Simulation summary

With DFT-HSE06, we obtain for Si3GeSn2 (space group P3m1) a theoretical smallest direct gap of 0.481 eV.
Calculations on CsRbZnTe (space group F-43m) with DFT-HSE06 yield a theoretical smallest direct gap of 2.593 eV.
Calculations on the indium gallium nitride InGa$_2$N$_3$ (space group Imm2) (ε$_{biax}$ = +2% in the (100) plane, all other strains zero) with DFT-PBEsol yield a theoretical smallest direct gap of 0.426 eV.
Calculations on SrPdF6 (space group R-3) with CAM-B3LYP yield a theoretical smallest direct gap of 8.011 eV.
With N12, we obtain for CaRbH$_2$F (space group P4/mmm) (-0.8% axial strain in the [100] direction) a theoretical smallest direct gap of 3.045 eV.
With r2SCAN+D3(BJ)-ATM, we obtain for the zinc sulfide ZnS (space group P3m1) (biaxial ε$_∥$ = -1%, (10$\bar{1}$0) plane) a theoretical smallest direct gap of 2.793 eV. Experimentally, unstrained ZnS (sphalerite, F-43m) has a band gap of 3.6 eV.
Calculations on Na2Li2Cd2Se3S (space group C2) with DFT-r2SCAN yield a theoretical smallest direct gap of 1.632 eV.
With DFT-PBEsol, we obtain for ZrSn3O8 (space group Pmmm) a theoretical smallest direct gap of 1.534 eV.